Computed values

With r²SCAN, we obtain for Ta3C2 in Immm a shear modulus μ of 147 GPa and a Young's modulus of 373 GPa. Calculations on Y3WO7 in Cmcm with r2SCAN+U+rVV10, with HSE06's ε∞ yield a static relative permittivity of 35.4. With strained cells' stresses (r2SCAN), we obtain for YMoB4 in Pbam a P-wave modulus (AMSET input) of 487 GPa. With G0W0 with spin-orbit coupling, we obtain for Na2ZnPtO4 in P2/m a theoretical band gap E_g of 3.18 eV.